Calculated properties

low-density a-InGaZnO₄ model with ρ = 5.53 g·cm⁻³, In atom (bonded to 6 O; 3.50 Å from the defect) at an O vacancy (charge 0; the missing O was bonded to 3 In and 1 Ga; nearest metals In at 1.7 Å, Ga at 1.8 Å, In at 2.4 Å, In at 2.6 Å and Zn at 3.3 Å) by r2SCAN (remark: such values missed their lab check, which had only other elements; a learned potential made the glass; the sign means little, as η is near 1) → ¹¹⁵In quadrupole coupling C_Q (eQV_zz/h) -205 MHz, EFG asymmetry parameter η 0.96